The reaction O-H* + O-TiI3* → (O)2TiI2* + HI (later ligand exchange; following O-H* + TiI4 → O-TiI3* + HI; the grafted Ti is bonded to one O and one OH of the surface) on amorphous SiO2 with a surface OH concentration of 4.1 per nm² (lateral cell area of 1.45 nm²) was studied in r2SCAN+rVV10 (remark: this method missed its lab check on barriers; one patch of a glass that a learned potential made), where its activation energy Ea equals 0.48 eV and its reverse barrier height with respect to the products in their adsorbed state equals 0.30 eV.
The etch step (*Ge)SiHF2 → *GeH + SiF2(g) (SiF2 leaving) on Ge(111), with one H on each top Ge atom (1.25 nm² cell) was studied in HSE06-D3(BJ)//r2SCAN+rVV10 (remark: r2SCAN+rVV10 missed its lab check on barriers), where its reaction barrier equals 2.47 eV.
The reaction Si-H* + Sb(NMe2)3 → Si-Sb(NMe2)2* + HNMe2 (ligand exchange on a hydrogen-ended surface) on H-saturated Si(100)-(2×1) dimer surface, one H per dimer atom (lateral cell area of 1.18 nm²) was studied in ωB97M-V//r2SCAN+rVV10 (remark: not checked against measurements), where its transition-state energy relative to the adsorbed state equals 0.77 eV, its ΔETS with reactants at infinite separation as reference equals -0.01 eV and its reverse barrier height with respect to the products in their adsorbed state equals 0.49 eV.
The etch step (*N)2(*NH)SiF + HF(g) + H2O(g) → (*N)2SiF2···*NH2 + H2O(g) (HF adding across the Si-N back bond (to *NH), with H2O as the proton's relay; biaxially strained by -2%) on β-Si3N4(0001) with 6.0 NH2 and 6.0 NH per nm² (1.44 nm² cell) was studied in HSE06-D3(BJ)//r2SCAN+rVV10 with a CCSD(T) cluster correction (remark: r2SCAN+rVV10 missed its lab check on barriers; other bonds change too), where its intrinsic activation barrier (referenced to the adsorbed reactants) equals 1.54 eV, its saddle-point energy relative to the separated-reactant asymptote equals 0.34 eV, its reverse activation barrier measured from an intermediate state equals 0.89 eV and its overall Ea (max. rise from any state to a later one, incl. desorption) equals 1.59 eV.